Computed values

compound; system; functional; remark; result
silicon (100) surface (2×1) whose dimers each carry one hydrogen atom and one OH group, with all the groups on the same side of the row; "Si atom (in SiH2; bonded to 2 H, and to O and Si of the surface) of reacted SiH2 (turned into H3OSi (with OH from the slab, on Si)), adsorbate coverage of 0.85 per nm²"; HSE06 ΔSCF on r²SCAN+rVV10 geometries; "not checked against measurements; the surface is metastable, as it has a lower form; other products may be lower"; Si 2p3/2 binding energy shift relative to Si bonded to 2 H in gas-phase SiH₂ -3.23 eV
(1̄11) face of monoclinic-phase HfO₂ hydroxylated to 2.3 terminal and 2.3 bridging OH nm⁻² with 2.3 coadsorbed H₂O nm⁻²; "Si atom (in Cl4Si2; bonded to 3 Cl and Si) of reacted Si2Cl6 (split into Cl4Si2 (on O) and 2 × Cl (on Hf)), adsorbate coverage of 0.76 per nm²"; r²SCAN ΔSCF on r²SCAN+rVV10 geometries; "not checked against measurements; other products may be lower"; "Si 2p3/2 binding energy shift relative to Si bonded to 3 Cl and Si in gas-phase Si₂Cl₆ -1.78 eV; Si 2p3/2 chemical shift in the initial-state approximation, referenced to silicon bonded to 3 Cl and one Si in the free Si₂Cl₆ molecule -0.75 eV; Si 2p3/2 final-state shift vs. Si with 3 Cl and one Si as nearest neighbors in Si₂Cl₆ vapor -1.03 eV"